{"formula": "c-indium oxide", "case": "vacancy-zinc pair (V_In–Zn_In), on the In site with 6 O neighbours at a mean 2.18 Å and the In site with 6 O neighbours at a mean 2.19 Å, net spin 0 μB at charge -2 and 1 μB at charge -3, in a metastable form at charge -2", "xc": "HSE06", "remark": "one charge is never the lowest (negative U); a lower electronic state was found; the pair isn't bound at some charges; one vibration describes it poorly; from an extrapolated curve; such values missed their lab check", "dimensionless Huang–Rhys coupling constant S for the defect relaxing in charge state -3 from its charge -2 geometry": 120}
{"formula": "α-quartz silica", "case": "tin-germanium pair (Sn_Si–Ge_Si), net spin 0 μB at charge 0 and 1 μB at charge -1", "xc": "HISS", "remark": "the same atoms are lower as another defect; one vibration describes it poorly; such values missed their lab check", "dimensionless Huang–Rhys coupling constant S for the defect relaxing in charge state 0 from its charge -1 geometry": 91, "accepting-mode phonon energy ħΩ for charge state 0, along the 0/-1 configuration coordinate [meV]": 22, "dimensionless Huang–Rhys coupling constant S for the defect relaxing in charge state -1 from its charge 0 geometry": 53, "accepting-mode phonon energy ħΩ for charge state -1, along the 0/-1 configuration coordinate [meV]": 28, "0 K emission peak width (FWHM) for capture of a VBM hole by the -1 charge state [eV]": 0.66}
{"formula": "anatase (titanium dioxide)", "case": "nitrogen incorporated on the oxygen sublattice (N_O), net spin 2 μB at charge +3 and 1 μB at charge +2, in a metastable form at charge +3", "xc": "r²SCAN", "remark": "one charge is never the lowest (negative U); a lower electronic state was found; one vibration describes it poorly; from an extrapolated curve; such values missed their lab check", "dimensionless Huang–Rhys coupling constant S for the defect relaxing in charge state +3 from its charge +2 geometry": 44}
{"formula": "beta-silicon nitride", "sg": "No. 176", "case": "hydrogen-oxygen pair (H_i–O_N), on the N site with 3 Si neighbours at a mean 1.74 Å, net spin 1 μB at charge -1 and 0 μB at charge -2, in a metastable form at charge -1", "xc": "HISS", "remark": "one charge is never the lowest (negative U); it has rearranged away from the named sites; the pair isn't bound at some charges; one vibration describes it poorly; such values missed their lab check", "dimensionless Huang–Rhys coupling constant S for the defect relaxing in charge state -1 from its charge -2 geometry": 35, "accepting-mode phonon energy ħΩ for charge state -1, along the -1/-2 configuration coordinate [meV]": 54, "dimensionless Huang–Rhys coupling constant S for the defect relaxing in charge state -2 from its charge -1 geometry": 46, "accepting-mode phonon energy ħΩ for charge state -2, along the -1/-2 configuration coordinate [meV]": 44, "0 K emission peak width (FWHM) for capture of a VBM hole by the -2 charge state [eV]": 0.53}